DFT results

low-density non-crystalline InGaZnO<sub>4</sub> (mass density 5.53 g/cm³), In atom (neighbours O at 2.09, 2.09, 2.12, 2.13 and 2.29 Å; nearest metal Zn at 3.00 Å), melt-quench model no. 1, without defects | r2SCAN ΔSCF (remark: not checked against measurements; a learned potential made the glass) | In 3d BE shift vs. mean In BE of the defect-free film: 0.17 eV